We ran sX-LDA on Be$_{2}$Zn$_{3}$Se$_{5}$ (beryllium zinc selenide) (space group R3m, no. 160) and found that its computed min. direct gap is 2.813 eV.
We ran PBEsol on TaZr$_{5}$C$_{2}$N$_{4}$ (space group P-6m2, no. 187) and found that its electronic DOS in a window of about ±0.4 eV centered on the Fermi energy is 0.252 states/eV per atom.
We ran PBEsol on the (110) surface of Mg3AgCu2 (space group P4/mmm) (8.8 Å film) (remark: doubtful) and found that its electronic DOS in a window of about ±0.2 eV centered on the Fermi energy is 0.406 states/eV per atom.
When the (010) surface of Ba2CaWO6 (space group C2/m) (5.9 Å film) is calculated with r²SCAN, the mean nearest-neighbour distance is 2.105 Å, the film thickness t from the outermost nuclear positions is 5.083 Å and the shortest nearest-neighbor distance is 1.812 Å.
When the (001) facet of Fe$_{4}$Co intermetallic (space group Fmmm, no. 69) (film thickness 9.9 Å) is calculated with HSE06 (remark: doubtful: it includes the strain energy of another functional's geometry), the surface energy γ is 2.28 J/m².
When a neutral $\mathrm{v_{Pt}}$ center in Y$_{2}$PtAl$_{6}$Ge$_{4}$ (yttrium platinum aluminum germanide) (space group R-3m, no. 166) (calculated in a cell of 52 atoms) is calculated with r²SCAN+SOC, the electronic DOS in a window of about ±0.4 eV centered on the Fermi energy is 0.235 states/eV per atom.
When a (10-10) film of Ca$_{2}$Ag intermetallic (thickness ≈ 7 Å, La substituted for the outermost Ca) is calculated with HSEsol, the computed E$_{gap}$ is 0.00 eV.
When WMo$_{4}$Se$_{10}$ (tungsten molybdenum selenide) (space group Cm, no. 8) is calculated with HSE06+D3(BJ), the computed min. direct gap is 2.004 eV and the directionally averaged hole effective mass (harmonic mean) is 0.812 m_e. In experiments on Mo0.8W0.2Se2 (alloy, P63/mmc), the smallest direct gap is 1.55 eV (single crystal, 300 K, A exciton transition energy, exciton binding not added, piezoreflectance).